DFT results

VCu₃S₃Se (space group R3m, No. 160) by vdW-DF3-opt1 → hole effective mass (harmonic mean over directions) 0.625 m0